DFT results

formula  symmetry  functional  result
Ba2Ag5In3  Ibam  r2SCAN meta-GGA  unscreened plasma frequency 3.11 eV; root-mean-square Fermi velocity 4.49 ×10⁵ m/s; interconnect figure of merit ρλ 24.8 ×10⁻¹⁶ Ω m²; plasma frequency along the direction where it is lowest 2.77 eV; Drude plasma energy (maximum over directions) 3.37 eV; ρλ product along the best axis 21.0 ×10⁻¹⁶ Ω m²
orthorhombic Fr3TlAs  Cmcm  r²SCAN+rVV10  interband contribution to ε2 at 3 eV 6.1; interband contribution to ε2 at 5 eV 2.2
trigonal EuFeTeO6  P-31c  r²SCAN+U  volume 12.9 Å3/atom
AgSnSi2Te6  C2/c  r²SCAN+rVV10  average partial charge on silver by Bader partitioning 0.20 e; average partial charge on tin by Bader partitioning 0.76 e; average partial charge on silicon by Bader partitioning 0.83 e; average partial charge on tellurium by Bader partitioning -0.44 e